DFT results

PBE run on wurtzite GaAs (P63mc) (remark: doubtful: the gap is so narrow that the bands may be crossed or inverted) finished: computed band gap = 0.14 eV [observed: GaAs (phase not stated): band gap 1.4 eV (cesiated surface)]
r2SCAN+D3(BJ) run on HfSnSe2Te2 (Pm), +2.4% biaxial strain in the (100) plane, other dimensions held finished: computed band gap = 0.00 eV
optB88-vdW run on RuCo2NiSi8 (Cm), 8 GPa finished: computed band gap = 0.00 eV
PBE0 run on In2GaAlSb4 (P-4m2), +1% uniaxial strain along [001] finished: computed band gap = 1.30 eV